{"formula": "the transition state of the gas-phase protolysis Pt(MeCp)(CH3)(OH)2 + H2O → Pt(MeCp)(OH)3 + CH4", "case": "singlet path", "xc": "ωB97X-D3(BJ)", "absolute frequency of the imaginary mode [cm⁻¹]": 1314, "total Hirshfeld charge of the reactant 1 fragment [e]": 0.09}
{"formula": "β-gallia", "case": "K at the Ga position, 6-fold O-coordinated Ga site, mean distance 2.00 Å, total magnetic moment 1 μB for q = -1 and 0 μB for q = -2", "xc": "r2SCAN", "remark": "one charge is never the lowest (negative U); this method missed its lab check", "(-/2-) thermodynamic transition level above the valence band edge [eV]": 0.87, "(-/2-) thermodynamic transition level below the conduction band edge [eV]": 2.16}
{"formula": "bare θ-TaN(0001), ending in Ta", "case": "N atom (in C2H6N; bonded to 2 C, and to 3 Ta of the surface) of reacted SiMe2(NMe2)2 (split into C4H12NSi (on Ta) and C2H6N (on Ta)), surface coverage 1.12 nm⁻²", "xc": "r²SCAN+rVV10", "remark": "the surface is metastable, as it has a lower form; other products may be lower", "d(N–C) [Å]": 1.48, "d_min(N_ads–Ta_surf) [Å]": 2.29, "N-Ta bond length to surface (max) [Å]": 2.35, "height above the topmost non-hydrogen atom of the adsorbate-free surface [Å]": 1.6}
{"formula": "4H-carborundum", "sg": "P63mc", "case": "Ga at the Si position next to Mg at the Si position, 4H polytype, charge -1, spin 1, on the hexagonal site of Si and the quasi-cubic site of Si, about C1 symmetry, nucleus: C with 3 Si at 1.82 to 1.84 Å and 1 Mg at 2.10 Å, 3.33 Å from the atom with the most spin", "xc": "DD-PBE0 on HSE06 geometries", "remark": "the ground state is unsure", "isotropic ¹³C hyperfine coupling constant [MHz]": 6.58, "dipolar part of the ¹³C hyperfine interaction, (A∥ − A_iso)/2 [MHz]": 4.11, "integrated spin magnetization in the atom's Voronoi volume [electrons]": 0.089}
{"formula": "Hf0.5Zr0.5O2, polar orthorhombic phase (Pca21)", "case": "(011) epitaxial film, biaxial strain of 0%, alloy modelled by one Hf16Zr16O64 SQS, spatially uniform switching where the spacer layers turn polar and the polar layers turn into spacers", "xc": "HSE06 on r²SCAN+rVV10 geometries", "remark": "not checked against measurements", "energy barrier for polarization reversal [meV per formula unit]": 61.0}
{"formula": "second transition state in the aqueous cleavage of the Si-Si bond of SiH2(OH)-SiH3 (a cluster model of silicon) by HF with H3O⁺", "case": "3 further explicit waters, etchant at 1 mol/L, its parts already together, associative path; at this point: Si-Si breaks and 3 H transfers", "xc": "B3LYP-D4/C-PCM", "Si–Si_LG distance (LG: leaving group) [Å]": 2.950, "imaginary-mode frequency ν_i (magnitude) [cm⁻¹]": 136}
{"formula": "amorphous Ga-Zn-O with Ga:Zn = 1:1", "case": "O atom (neighbours Ga at 1.93 Å (which has 5 O), Ga at 1.95 Å (4 O), Zn at 2.01 Å (4 O), Zn at 2.22 Å (4 O); 2.64 Å from the defect) at an O vacancy (charge 0; the missing O was bonded to 1 Ga and 3 Zn; nearest metals Zn at 1.4 Å, Zn at 1.8 Å, Zn at 2.1 Å, Ga at 2.2 Å and Ga at 3.5 Å)", "xc": "r²SCAN with half a core hole", "remark": "such values missed their lab check; a learned potential made the glass", "E_onset(with defect) − E_onset(without defect) for the same atom's O K-edge absorption [eV]": -0.36, "defect-induced shift of the same atom's O K-edge absorption centroid [eV]": -0.21}
{"formula": "SiO2 on the polar faces of GaN", "case": "N vacancy (charge -1; 1.3 Å into the GaN from the interface at the Ga face (0001) of GaN; nearest its centre are O at 0.3 Å, Ga at 2.0 Å and Ga at 2.0 Å) in a stack", "xc": "PBEsol on HSE06 geometries", "remark": "atoms' shifts narrowly missed their lab check; one small model of the interface; atoms move off their sites", "defect-induced N 1s core-level binding energy shift (initial-state approximation, single atom at 3.1 Å from the defect centre, higher-valued of 2 groups there) [eV]": -0.60, "initial-state ΔBE(N 1s) due to the defect (avg. of 3 atoms, lower ΔBE of 2 site types 3.2 Å from defect center) [eV]": -0.34, "defect-induced N 1s core-level binding energy shift (initial-state approximation, single atom at 3.2 Å from the defect centre, higher-valued of 2 groups there) [eV]": -0.24, "defect-induced O 1s BE shift in the initial-state approximation (one atom, 3.2 Å from the defect center) [eV]": -0.31, "defect-induced initial-state N 1s binding-energy shift for one atom 3.3 Å from the defect center (lower-valued of 2 site types at that distance) [eV]": -1.27, "defect-induced N 1s BE shift without final-state effects (mean of 2 atoms 3.3 Å from the defect center, higher signed value of the 2 site types there) [eV]": -0.31}
{"formula": "gas-phase ligand exchange Pt(CH3)3Cp + AlCl3 → Pt(CH3)3Cl + AlCpCl2", "xc": "ωB97X-D3(BJ)", "ΔS_rxn at 298 K and 1 bar [J/(mol K)]": 29.4, "vibrational zero-point term in Δ_rH [kJ/mol]": -1.0}
{"formula": "substrate-free film of 6 cation layers cut parallel to (10-10) from a wurtzite-type AlN crystal (P63mc)", "case": "1 Ga_Al in a bare 3×2 cell of 92 Å², dopants in the first subsurface cation layer", "xc": "one-shot HSE06 on r²SCAN+rVV10 orbitals and geometries", "remark": "not checked against measurements", "solution energy (taking up wurtzite GaN and giving off wurtzite AlN) [eV per Ga]": 0.012}
{"formula": "bare Co(0001)", "case": "Cl atom (in Cl4Ta; bonded to Ta, and to Co of the surface; one of 2 alike) of the adsorbed product of the step TaCl5 → TaCl4* + Cl*, coverage 1.19 per nm²", "xc": "RPBE ΔSCF on r²SCAN+rVV10 geometries", "remark": "its lab check passed, but had no case like this; the product may have lower forms", "Cl 2p3/2 BE (vs. E_F, one-point calibration to experiment) [eV]": 198.77}
{"formula": "rock-salt magnesia", "case": "Fe at the Mg position, charge 0, spin 2, about C2h symmetry, nucleus: Mg with 6 O at 2.09 to 2.10 Å, 4.22 Å from the atom with the most spin, mean of 2 alike", "xc": "DD-PBE0 on HSE06 geometries", "remark": "the isotropic part lacks core polarization", "A_iso(²⁵Mg) [MHz]": -0.39, "²⁵Mg axial hyperfine parameter b (A∥ = a + 2b) [MHz]": -0.09}
{"formula": "Cu_Ta substitutional defect in amorphous Ta50Si20N30", "case": "mean value over the sites sampled", "xc": "RPBE on r²SCAN geometries", "remark": "not checked against measurements; a learned potential made the glass; only 1 site gave a value; sites were chosen for an easy hop of the host's atom", "impurity–vacancy binding energy with a neighboring V_Ta (positive values mean attraction) [eV]": -0.38}
{"formula": "hafnium zirconate", "sg": "Pc", "case": "Al at the Zr position next to Si at the Hf position, polar orthorhombic phase, Hf and Zr in alternate (001) planes, charge 0, spin 1/2, about C1 symmetry, nucleus: Hf with 7 O at 2.00 to 2.74 Å, 2.74 Å from the atom with the most spin", "xc": "r²SCAN on HSE06 geometries", "remark": "a lower, rearranged state exists", "integrated spin magnetization in the atom's Voronoi volume [electrons]": -0.003}
{"formula": "ruthenium metal", "sg": "P63/mmc", "case": "cleavage fracture on a (0001) plane decorated with Sn_Ru substitutional defects, Sn coverage 3.95 atoms nm⁻² or 1 per 4 primitive 1×1 cells, no net cell charge, cleavage through a 2.13 Å interlayer gap", "xc": "r2SCAN", "remark": "r2SCAN probably overstates the clean faces' magnetism", "cleavage stress σ at an opening of 0.25 Å (unrelaxed) [GPa]": 27.4, "cleavage stress σ at an opening of 0.45 Å (unrelaxed) [GPa]": 32.8, "cleavage stress σ at an opening of 0.49 Å (unrelaxed) [GPa]": 33.0, "cleavage stress σ at an opening of 0.65 Å (unrelaxed) [GPa]": 31.7, "cleavage stress σ at an opening of 0.9 Å (unrelaxed) [GPa]": 27.3, "cleavage stress σ at an opening of 1.4 Å (unrelaxed) [GPa]": 16.4}
{"formula": "two-HF pathway for In–O cleavage in the In(OH)2(H2O)-OIn(OH)2(H2O) model of In2O3 in aqueous solution", "case": "3 additional explicit water molecules, 1 M pre-associated etchant, alternative to the lowest pathway found, incoming group binds to the metal first", "xc": "LC-ωPBE-D3(BJ)/SMD//B3LYP-D4", "remark": "this method missed its lab check; the metal has fewer neighbors than in many solids, so may react far more easily than its film; the metal may hold too few waters; ωB97M-V's barriers on metals are below measured ones; forms with a further bridge, which can be much lower, were left out", "Gibbs free energy barrier at 25 °C (largest rise from the reactants or any preceding minimum) [kJ/mol]": 50.3}
{"formula": "a-InGaZnO (In:Ga:Zn = 2:1:1)", "case": "O atom (neighbours Ga at 1.86 Å (which has 4 O), Ga at 1.98 Å (5 O), In at 2.19 Å (6 O)), no defects, quench #6, broadening = 1 eV, energy calibrated to expt. ZnO peak", "xc": "LAK with a full core hole on r²SCAN geometries", "remark": "such values missed their lab check; a learned potential made the glass", "O K-edge absorption onset at a cross section of 0.25 Mb [eV]": 532.22, "intensity-weighted mean energy of the O K-edge absorption (528–548 eV) [eV]": 538.50, "photon energy of the 1st of 3 absorption maxima at the oxygen K edge [eV]": 533.8, "energy of the 2nd of 3 maxima in the oxygen K-edge X-ray absorption spectrum [eV]": 540.0, "energy of the 3rd of 3 absorption maxima at the oxygen K edge [eV]": 546.6}
{"formula": "hafnium dioxide", "sg": "Pca21", "case": "Al at the Hf position next to Ti at the Hf position, charge 0, spin 1/2, about C1 symmetry, nucleus: Ti with 7 O at 1.84 to 2.70 Å, part of the defect, 2.7 Å from the atom with the most spin", "xc": "HSE06", "remark": "transition-metal guests' couplings missed their lab check; a lower, rearranged state exists; the electron may be partly the host's own", "smallest-magnitude principal value of the ⁴⁷Ti hyperfine tensor [MHz]": 0.87, "⁴⁷Ti principal hyperfine coupling constant (intermediate in magnitude) [MHz]": 1.11, "principal value of A(⁴⁷Ti) with the largest magnitude [MHz]": 1.12, "core-polarization contribution to the ⁴⁷Ti isotropic hyperfine coupling [MHz]": -0.32}
{"formula": "freestanding (010)-oriented film of θ-phase Al2O3 (C2/m, 10 cation layers thick)", "case": "top and bottom surfaces each with 3 HF added per 64 Å², Miller indices of the 11.8 × 2.9 × 5.6 Å cell", "xc": "one-shot HSE06 on r²SCAN+rVV10 orbitals and geometries", "remark": "not checked against measurements; sensitive to the arrangement of H; the k-mesh can miss a band edge", "average ionization potential of the two surfaces [eV]": 9.13, "EA (average of both surfaces) [eV]": 2.86, "calculated band gap (counting any surface states) [eV]": 6.3}
{"formula": "gaseous triaz", "case": "name: the neutral radical of the 1,3-diisopropyltriazenido ligand", "xc": "G0W0@ωB97X-D3(BJ)//ωB97X-D3(BJ)", "remark": "not checked against measurements", "electron binding energy of occupied level 19, numbered downward from the highest with degenerate levels taken together [eV]": 18.0, "electron binding energy of occupied level 20, numbered downward from the highest with degenerate levels taken together [eV]": 19.5, "electron binding energy of occupied level 21, numbered downward from the highest with degenerate levels taken together [eV]": 20.8, "electron binding energy of occupied level 22, numbered downward from the highest with degenerate levels taken together [eV]": 22.6, "electron binding energy of occupied level 23, numbered downward from the highest with degenerate levels taken together [eV]": 24.6, "electron binding energy of occupied level 24, numbered downward from the highest with degenerate levels taken together [eV]": 25.6}
{"formula": "short-circuited W(110)/HfO2(001)/W(110) capacitor with a polar Pca2_1 film", "case": "8 cation planes thick, bcc W strained to fit the film, abrupt single-domain model, polarization counted from cubic fluorite, with 1/2 H added for each outermost cation at its top interface, polarized away from the top interface", "xc": "PBEsol with a finer k-mesh on r²SCAN+rVV10 geometries", "remark": "the same calculation in HSE06 missed its lab check", "electron Schottky barrier height with polarization pointing away from the interface [eV]": 1.69, "electron Schottky barrier height with polarization pointing toward the interface [eV]": 2.00, "hole Schottky barrier height with polarization pointing away from the interface [eV]": 2.70, "hole Schottky barrier height with polarization pointing toward the interface [eV]": 2.40}
{"formula": "an As vacancy near the interface of pseudomorphic In0.5Al0.5As on In0.5Ga0.5As(001)", "case": "2.2 Å into the In0.5Al0.5As from interface 1, at a site bonded to 2 Al + 2 In, Fermi level at the VBM of In0.5Ga0.5As, against grey As", "xc": "HISS", "remark": "one site in one model; not checked against measurements", "formation energy of the defect with charge q = +3 [eV]": 3.09, "formation energy of the defect with charge q = +2 [eV]": 3.22, "formation energy of the defect with charge q = +1 [eV]": 2.81, "formation energy of the defect with charge q = 0 [eV]": 3.88, "formation energy of the defect with charge q = -1 [eV]": 4.88}
{"formula": "wurtzite gallium(III) nitride", "sg": "P63mc", "case": "Ge at the Ga position next to the Ga vacancy, net spin moment: 2 μB for charge 0, 1 μB for charge -1", "xc": "r2SCAN", "remark": "such barriers missed their lab check, and real ones can be far lower", "non-radiative electron-capture barrier by Marcus theory, starting from charge state 0 [eV]": 0.66, "classical hole capture barrier at charge -1 from the configuration coordinate diagram [eV]": 0.39, "Marcus barrier for hole capture in charge state -1 [eV]": 0.27}
{"formula": "reconstructed amorphous SiO2 with F", "case": "one impact of a neutral 5 eV O atom, vertical incidence, aimed 0.1 Å from the highest Si, line passing 0.89 Å from an F at z = +0.8 Å and 0.10 Å from an Si at z = −0.4 Å (z up from the top), slab 0 K, depth below the host's top atom, negative above", "xc": "r²SCAN molecular dynamics", "remark": "one trajectory, not a mean; a learned potential made the glass", "depth coordinate of the projectile at time 66.5 fs [Å]": -0.82, "depth coordinate of the projectile at time 92.8 fs [Å]": -0.48, "depth coordinate of the projectile at time 118.5 fs [Å]": -0.41, "depth coordinate of the projectile at time 156.3 fs [Å]": -0.60, "depth coordinate of the projectile at time 198.7 fs [Å]": -0.23}